Simulation summary

cadmium gallate (R3m) by PBEsol => formation energy -1.66 eV per atom [experimental value: CdGa2O4 (Fd-3m): formation enthalpy = -1355 kJ/mol (298 K)]
WVB₂ (Pmm2) by PBE => formation energy -0.14 eV per atom
PbSi4C5 (R3m) by r²SCAN (remark: doubtful: it includes the strain energy of another functional's geometry) => formation energy 0.18 eV per atom
FeNiF₄ (Cmmm) by LAK (remark: doubtful: it includes the strain energy of another functional's geometry) => formation energy -2.57 eV per atom
lead zirconate (Amm2) by LDA => formation energy -2.87 eV per atom
YIn₂GaN₄ (Pmm2) by PET-OMat-S (machine-learned potential) => formation energy -0.26 eV per atom
GeTiO₃ (Pm3̄m) by MACE-MPA-0 (machine-learned potential) => formation energy -2.08 eV per atom
SnMoSe2S2 (P-6m2) by rev-vdW-DF2 (remark: doubtful: it includes the strain energy of another functional's geometry) => formation energy -0.33 eV per atom
Mg4NSbI2 (I-4m2) by MS2 (remark: doubtful: it includes the strain energy of another functional's geometry) => formation energy -0.48 eV per atom
Li₂FeNiF₆ (P1̄) by PBE+U => formation energy -2.74 eV per atom
ordered Mg₀.₅Zn₀.₅Al₂O₄ (F4̄3m) by r²SCAN => formation energy -3.14 eV per atom
Nb2TiVO8 (Cm) by PBE (remark: doubtful: it includes the strain energy of another functional's geometry) => formation energy -2.64 eV per atom
Co₂NiPt (I4/mmm) by PET-OMat-S (machine-learned potential) => formation energy -0.07 eV per atom
ZnIn2Se4 (I-4) by MACE-MPA-0 (machine-learned potential) => formation energy -0.61 eV per atom
rhombohedral cadmium metastannate by r²SCAN => formation energy -1.67 eV per atom
Pd₃Cu₃Sn₂ (R3m) by PW91 (remark: doubtful: it includes the strain energy of another functional's geometry) => formation energy -0.21 eV per atom
Sr₂CaWO₆ (Pmmn) by PBE (remark: doubtful: it includes the strain energy of another functional's geometry) => formation energy -2.78 eV per atom
AuAg (R3̄m) by PBE => formation energy -0.05 eV per atom [experimental value: Ag0.5Au0.5 (alloy, Fm-3m): formation enthalpy = -0.95 kcal/mol (solid solution)]
zinc-blende germanium carbide by WC => formation energy 0.37 eV per atom
Sc₅In₂N₇ (I4/mmm) by PBEsol => formation energy -1.41 eV per atom
TiIrNi₂Si₄ (Pm) by SevenNet-l3i5 (machine-learned potential) => formation energy -0.49 eV per atom
TiSnTe4 (P3m1) by LDA+SOC (remark: doubtful: it includes the strain energy of another functional's geometry) => formation energy -0.30 eV per atom
Cu2MgSnSe4 (I-42m) by PET-OMAD-S+D3(BJ) (machine-learned potential) => formation energy -0.43 eV per atom
LuI₂ (Fm3̄m) by PET-OMAD-S (machine-learned potential) => formation energy -0.95 eV per atom
DyMnAl₄ (Pmma) by PBE => formation energy -0.36 eV per atom
Pb₃Se₂Te (P3̄m1) by r²SCAN => formation energy -0.62 eV per atom
Te₃MoO₁₂ (P4/m) by PBE => formation energy -0.96 eV per atom
LiV₃Mn₂O₈ (C2/m) by PBE+U => formation energy -2.39 eV per atom
Mg3Si2GeP6 (P31m) by LAK (remark: doubtful: it includes the strain energy of another functional's geometry) => formation energy -0.30 eV per atom
HfVSSe₃ (P3m1) by PBE+D3(BJ) => formation energy -1.06 eV per atom
zinc-blende magnesium oxide by LDA => formation energy -2.88 eV per atom [experimental value: MgO (Fm-3m): formation enthalpy = -3.118 eV/atom]
orthorhombic nickel monosilicide (Pnma) by PBEsol => formation energy -0.59 eV per atom [experimental value: formation enthalpy = -85.772 kJ/mol]